Crystal & Space group & System & experiment & Method & Remark & Conduction-band effective mass [m0] \\
\hline
LiCrO$_2$ (lithium chromium oxide) & C2/m & - & - & rSCAN & doubtful & 1.87 \\
Rb$_4$Pd$_3$Ni$_3$S$_8$ & C2 & - & - & PW91+U & - & 0.89 \\
Sb$_4$Si$_3$O$_{12}$ & I$\bar{4}$3d & - & - & PBE & - & 1.42 \\
titanium dioxide(B) & - & +1.5% uniaxial deformation along [010], cell otherwise fixed & unstrained TiO2 (anatase, I41/amd): electron mass = 1 m_e (smallest effective mass, slightly oxygen-deficient) & PBEsol & doubtful & 2.15 \\